DFT results

## monoclinic Cu1 F6 Ni1 Rb2 (space group C2)
r2SCAN+U results
net magnetization: 0.00 μB per atom

## cubic C3 Ti2 (space group I-43d)
DFT (PBE) results
net magnetization: 0.00 μB per atom

## trigonal Ba1 Ge1 O6 Te1 (space group P312)
r2SCANh results
net magnetization: 0.00 μB per atom

## cinnabar HgTe (space group P3₁21)
rVV10 results
net magnetization: 0.00 μB per atom

## TbNiGe2 (space group Cmcm)
DFT (PBE) results
remark: 4f moments left out
net magnetization: 0.00 μB per atom

## orthorhombic F2 V1 (space group Pbcn)
r2SCAN+U+rVV10 results
net magnetization: 0.00 μB per atom

## monoclinic Na1 Ni3 O6 (space group C2/m)
r2SCAN meta-GGA results
remark: the magnetic order is undecided
net magnetization: 0.00 μB per atom

## orthorhombic F9 K2 Ni3 (space group Cmmm)
r2SCAN+U results
net magnetization: 0.36 μB per atom

## Hf2NbO6Br (space group Pm)
r2SCAN+rVV10 results
net magnetization: 0.00 μB per atom

## tetragonal Cs1 F4 Fe1 (space group I4₁/a)
r2SCAN+U results
net magnetization: 0.00 μB per atom

## Cu2F5 (space group C2/c)
r2SCAN+rVV10 results
net magnetization: 0.00 μB per atom

## monoclinic O4 Pt1 U1 (space group P2₁/c)
r2SCAN meta-GGA results
net magnetization: 0.00 μB per atom

## rhombohedral Al3 O6 V1 (space group R32)
r2SCAN+U results
net magnetization: 0.00 μB per atom

## orthorhombic Hg1 Rb1 S3 Y1 (space group Cmcm)
r2SCAN+rVV10 results
net magnetization: 0.00 μB per atom

## cubic Cd1 Zr3 (space group Pm-3m)
r2SCAN+rVV10 results
net magnetization: 0.00 μB per atom

## TlSb4F13 (space group I-4)
DFT (PBE) results
net magnetization: 0.00 μB per atom

## cubic B3 C3 Ce1 (space group Pm-3n)
r2SCAN meta-GGA results
net magnetization: 0.14 μB per atom

## tetragonal Bi1 Br1 O2 Pb1 (space group P4/mmm)
r2SCAN+rVV10 results
net magnetization: 0.00 μB per atom

## tetragonal As1 Mn1 Na1 (space group P4/nmm)
r2SCAN+rVV10 results
net magnetization: 0.00 μB per atom

## monoclinic Cu4 O5 (space group C2/m)
r2SCAN meta-GGA results
net magnetization: 0.00 μB per atom

## hexagonal Gd1 Ir1 Sn1 (space group P-62m)
r2SCAN+rVV10 results
remark: the magnetic order is undecided
net magnetization: 2.43 μB per atom

## triclinic Br1 Cl4 P1 (space group P1)
r2SCAN+D4 results
net magnetization: 0.00 μB per atom

## triclinic N₂S₃O·H₂O (space group P1)
r2SCAN+D4 results
net magnetization: 0.00 μB per atom

## tetragonal Cl2 Lu2 O5 Sr3 (space group I4/mmm)
r2SCAN meta-GGA results
net magnetization: 0.00 μB per atom